First-principles data

| Formula | Space group | System | Method | Remark | Result | experiment |
|---|---|---|---|---|---|---|
| brookite titanium dioxide | - | - | r2SCAN meta-GGA | - | heat of formation -3.32 eV atom⁻¹ | formation enthalpy = -941.8 kJ/mol (brookite, 298 K) |
| TlDyO2 | R-3m | - | HSE06 hybrid DFT | 4f levels left out | calculated Eg (direct) 2.34 eV; calculated band-gap energy (incl. SOC) 2.14 eV | - |
| tetragonal SiTe₂Tl | P-42₁c | - | r2SCAN+rVV10 | - | mass density 6.15 g/cm³; energy above the convex hull of competing phases 47 meV atom⁻¹; cohesion energy 3.22 eV atom⁻¹ | - |
| orthorhombic O₁₃Ru₄Tl₄ | Pmma | - | r2SCAN meta-GGA | - | calculated band-gap energy 0.00 eV | - |
| rhombohedral NaPt | R-3m | - | r2SCAN meta-GGA | - | shear modulus of elasticity 41 GPa; E 109 GPa | - |
| triclinic Ag₇GdHgSe₈Sn₃Te₄ | P1 | - | HSE06 hybrid DFT | - | calculated Eg (direct) 1.07 eV | - |
| orthorhombic Ga₂NiY | Cmcm | elements: metals | r2SCAN meta-GGA | - | formation energy of the most stable exchange antisite pair 1.19 eV | - |
| rhombohedral LaPt₆ | R-3m | - | r2SCAN+rVV10 | - | mass density 16.91 g/cm³; energy above the convex hull of competing phases 52 meV atom⁻¹; cohesion energy 6.49 eV atom⁻¹; DOS at EF 0.73 per eV per atom | - |
| orthorhombic barium magnesium fluoride | Cmc2₁ | - | r2SCAN+rVV10 | - | shear modulus of elasticity 36 GPa; E 90 GPa | shear modulus = 33.18 GPa (orthorhombic, 293 K, Hill average of measured single-crystal constants, ultrasonic pulse) |
| NaMgAlB26C6N20 | P312 | - | r2SCAN meta-GGA | - | mass density 2.28 g/cm³; energy above the convex hull of competing phases 93 meV atom⁻¹; cohesion energy 6.58 eV atom⁻¹ | - |
| monoclinic Ge₃Sc₅Se₃Zr | Cm | - | HSE06 hybrid DFT | - | volume per atom 20.7 Å^3/atom | - |
| rhombohedral Na₂Nb₄O₁₁ | R-3c | - | r2SCAN meta-GGA | - | heat of formation -2.81 eV atom⁻¹ | - |
| monoclinic Mn₁₁RhSe₁₂ | C2/m | - | r2SCANh | - | mass density 5.78 g/cm³; energy above the convex hull of competing phases 45 meV atom⁻¹ | - |
| trigonal Ir₂MgSn₂ | P-3m1 | - | r2SCAN meta-GGA | - | net spin moment 0.00 μ_B/atom | - |
| chalcopyrite silver indium selenide | - | - | r2SCAN+rVV10 | - | mass density 5.72 g/cm³; energy above the convex hull of competing phases -18 meV atom⁻¹; cohesion energy 3.30 eV atom⁻¹ | density = 5.82 g/cm³ (chalcopyrite, 298 K), cohesive energy = 3.122 eV per atom (mass spectrometry) |
| monoclinic titanium niobium oxide | C2/m | - | r2SCAN+U | - | heat of formation -3.06 eV atom⁻¹ | - |
| Hf3BN | P21/m | - | r2SCAN meta-GGA | - | mass density 12.91 g/cm³; energy above the convex hull of competing phases -9 meV atom⁻¹; cohesion energy 7.22 eV atom⁻¹; DOS at EF 0.49 per eV per atom | - |
| monoclinic AlGa₂Rb₃Te₆ | C2/c | - | r2SCAN+rVV10 | - | volume per atom 37.3 Å^3/atom | - |
| orthorhombic CdHfO₈Rb₄Y₂ | Cmce | - | r2SCAN+rVV10 | - | volume per atom 16.1 Å^3/atom | - |
| rhombohedral AlB₂GaO₆ | R-3 | - | r2SCAN meta-GGA | - | electronic contribution to the dielectric constant 3.25; frequency of the lowest Γ-point optical mode 256 1/cm; highest phonon frequency at Γ with the non-analytical term correction 1440 1/cm | - |
| orthorhombic Li₂Se₂Zn(100) slab | Pmn2₁ | - | r2SCAN+rVV10 | - | surface formation energy 0.55 J m⁻² | - |
| NiAs-type beryllium telluride | P6₃/mmc | - | r2SCAN+rVV10 | - | volume per atom 19.3 Å^3/atom | - |
| CuIn2AsS2 | I-4m2 | - | r2SCAN meta-GGA | - | heat of formation -0.52 eV atom⁻¹ | - |
| tetragonal NbSiZr | I4/mmm | - | r2SCAN meta-GGA | - | shear modulus of elasticity 65 GPa | - |